Compound  Symmetry  Theory  Result
V₄Cr₂Si₃C₃  C2/c, monoclinic  r²SCAN  resistivity × MFP, worst axis 24.1 ×10⁻¹⁶ Ω m²
BaCaLa  P4/nmm, tetragonal  r²SCAN  resistivity × MFP, worst axis 157 ×10⁻¹⁶ Ω m²
SrCa₂Ge₄  Immm, orthorhombic  r²SCAN  resistivity × MFP, worst axis 47.3 ×10⁻¹⁶ Ω m²
CoAlSi  P2₁/m, monoclinic  r²SCAN  resistivity × MFP, worst axis 16.4 ×10⁻¹⁶ Ω m²
diniobium nitride  Pnnm, orthorhombic  r²SCAN  resistivity × MFP, worst axis 12.0 ×10⁻¹⁶ Ω m²
YPdAl₆  P4/mmm, tetragonal  r²SCAN  resistivity × MFP, worst axis 24.1 ×10⁻¹⁶ Ω m²
V3WIr4  Cmmm  r²SCAN  resistivity × MFP, worst axis 14.6 ×10⁻¹⁶ Ω m²; spin polarization of the current 8 %
BaSrCuSi₃  Fmmm, orthorhombic  r²SCAN  resistivity × MFP, worst axis 189 ×10⁻¹⁶ Ω m²
Mo₁₂P₇  P6̄, hexagonal  r²SCAN  resistivity × MFP, worst axis 42.4 ×10⁻¹⁶ Ω m²
GdIrCu  Imma, orthorhombic  r²SCAN  resistivity × MFP, worst axis 19.7 ×10⁻¹⁶ Ω m²; spin polarization of the current 19 %
Th7Ni3  P63mc  r²SCAN  resistivity × MFP, worst axis 26.1 ×10⁻¹⁶ Ω m²
Mg₂In₅Bi₄  P2/m, monoclinic  r²SCAN+rVV10  resistivity × MFP, worst axis 28.8 ×10⁻¹⁶ Ω m²
ZrRhIrSn  I4̄m2, tetragonal  r²SCAN  resistivity × MFP, worst axis 81.4 ×10⁻¹⁶ Ω m²
SrPd2SiP  I4mm  r²SCAN  resistivity × MFP, worst axis 17.8 ×10⁻¹⁶ Ω m²
V₂NiPd₃  Pmm2, orthorhombic  r²SCAN  resistivity × MFP, worst axis 24.1 ×10⁻¹⁶ Ω m²
FeNi2  Immm  r²SCAN  resistivity × MFP, worst axis 11.0 ×10⁻¹⁶ Ω m²; spin polarization of the current 56 %
HfTiMnIn  P4mm, tetragonal  r²SCAN  resistivity × MFP, worst axis 74.4 ×10⁻¹⁶ Ω m²; spin polarization of the current 17 %
ScZr3Mn8  Cm  r²SCAN  resistivity × MFP, worst axis 35.7 ×10⁻¹⁶ Ω m²; spin polarization of the current 32 %
NiPd₃Zn  C2/c, monoclinic  r²SCAN  resistivity × MFP, worst axis 14.4 ×10⁻¹⁶ Ω m²; spin polarization of the current 63 %
La2C2Se  C2/c  r²SCAN  resistivity × MFP, worst axis 178 ×10⁻¹⁶ Ω m²
HfTi5N5  C2/m  r²SCAN  resistivity × MFP, worst axis 19.0 ×10⁻¹⁶ Ω m²
Y2PtSb  Amm2  r²SCAN+rVV10  resistivity × MFP, worst axis 39.7 ×10⁻¹⁶ Ω m²
Ti₆V₇  R3̄m, rhombohedral  r²SCAN  resistivity × MFP, worst axis 23.9 ×10⁻¹⁶ Ω m²
BaMg₂GaSi  I4mm, tetragonal  r²SCAN  resistivity × MFP, worst axis 34.4 ×10⁻¹⁶ Ω m²